Calculated properties

* MgSnO (No. 51): r2SCAN+rVV10 formation energy -1.92 eV/atom
* HfMoO₅ (No. 129): r2SCAN+rVV10 formation energy -2.57 eV/atom
* CuTiO₃ (No. 9): r2SCAN+U formation energy -2.23 eV/atom
* BaMg₂In₂N₄ (No. 12): r2SCAN meta-GGA formation energy -0.58 eV/atom
* Si3N4 (P-3m1): r2SCAN meta-GGA formation energy -1.15 eV/atom [experimental value: Si3N4 (β, P63): formation enthalpy -852 kJ/mol]
* Mg2WFe (Cmcm): r2SCAN meta-GGA formation energy 0.34 eV/atom
* NaZn₂ (No. 227): r2SCAN meta-GGA formation energy -0.04 eV/atom
* Mg₂Cr₅C₃ (No. 6): r2SCAN meta-GGA formation energy 0.05 eV/atom
* Co₃O₂(TeO₃) (No. 1): r2SCAN+U+rVV10 formation energy -1.16 eV/atom
* GaHf3N5 (C2/m): r2SCAN meta-GGA formation energy -1.52 eV/atom
* Zn₂MnVN₄ (No. 121): r2SCAN meta-GGA formation energy -0.53 eV/atom
* ScFe (I4/mcm): DFT (PBEsol) formation energy -0.03 eV/atom